Calculated properties

GW (G0W0 from r2SCAN) run on monoclinic ordered Hf₀.₈Zr₀.₂Se₂ (C2/m) finished: computed Eg (direct) = 1.628 eV
HSE06 run on (010) orthorhombic RbNa₂H₃ surface (Immm), slab thickness = 9.5 Å finished: computed Eg (direct) = 4.130 eV
HSE06 run on (112̄0) rhombohedral copper aluminium diselenide surface (R3m), slab thickness = 5.9 Å finished: computed Eg (direct) = 0.930 eV [expt.: bulk CuAlSe2 (chalcopyrite, I-42d): band gap = 2.67 eV (298 K)]
HSE12s run on tetragonal K₂NaScF₆ (I4/m) finished: computed Eg (direct) = 9.702 eV
HSE06 run on (100) orthorhombic ordered InP₀.₂As₀.₈ surface (Imm2), slab thickness = 4.3 Å finished: computed Eg (direct) = 2.269 eV
HSE06 run on (100) tetragonal RhSbO₄ surface (I4₁md), slab thickness = 9.8 Å (remark: doubtful) finished: computed Eg (direct) = 0.650 eV
HSE06 run on Ba4SbBiO (I4mm), (100) surface, 10.4 Å film finished: computed Eg (direct) = 0.684 eV
HSE06 run on CaHSBr (P63mc), (11-20) surface, 8.7 Å film finished: computed Eg (direct) = 5.174 eV
evGW0@r2SCAN run on monoclinic AlB₃N₂P₂ (Cm), 2D sheet, 1-layer slab finished: computed Eg (direct) = 4.408 eV
revTPSS run on (100) triclinic SbAlTe₃ surface (P1̄), slab thickness = 8.1 Å finished: computed Eg (direct) = 1.281 eV
HISS run on (100) monoclinic YSc₄AlN₆ surface (C2/m), slab thickness = 9.5 Å (remark: doubtful: the cell's symmetry or starting geometry may have kept it from a lower structure) finished: computed Eg (direct) = 2.166 eV
PBEsol run on FrLuS₂, (112̄0) slab, about 8 Å thick, orientation given in the ordered crystal's axes, with potassium in place of the outermost francium finished: computed Eg (direct) = 2.219 eV
HSE12s run on rhombohedral LaAuSTe (R3̄m) (remark: doubtful) finished: computed Eg (direct) = 0.339 eV
HSEsol run on (010) orthorhombic ordered Cd₀.₅Zn₀.₅O surface (Pna2₁), slab thickness = 6.9 Å finished: computed Eg (direct) = 2.239 eV
HSE06 run on La2LuScO6 (P-6m2), (11-20) surface, 5.6 Å film finished: computed Eg (direct) = 3.936 eV
HISS run on (100) orthorhombic K₂PdS₂ surface (Immm), slab thickness = 10.8 Å finished: computed Eg (direct) = 1.561 eV
r2SCAN+D4 run on (010) monoclinic ordered Mg₀.₂₅Zn₀.₇₅S₀.₂₅Se₀.₇₅ surface (Cm), slab thickness = 8.0 Å finished: computed Eg (direct) = 2.939 eV
r2SCAN+D4 run on rhombohedral LuBiO₃ (R3c) finished: computed Eg (direct) = 3.676 eV
GW (G0W0 from HSE06) run on SbSeCl (P63mc), sheet, 2 layers finished: computed Eg (direct) = 2.039 eV
HSE06 run on cubic diamond (carbon), (111) surface, H-terminated 6.2 Å slab finished: computed Eg (direct) = 3.697 eV [expt.: bulk C (diamond, Fd-3m): smallest direct gap = 7.4 eV (298 K)]
HSE06 run on BeGeN₂, (110) slab, about 7 Å thick, orientation given in the ordered crystal's axes, with magnesium in place of the outermost beryllium finished: computed Eg (direct) = 2.563 eV
HSE06 run on (001) orthorhombic RhGeTe surface (Pbca), slab thickness = 11.5 Å finished: computed Eg (direct) = 0.924 eV
r²SCAN run on Sc2GeTe4 (P-1), (001) surface, 19.2 Å film finished: computed Eg (direct) = 0.533 eV
HSE06 run on (112̄0) rhombohedral RbNbCl₆ surface (R3̄m), slab thickness = 4.8 Å finished: computed Eg (direct) = 3.633 eV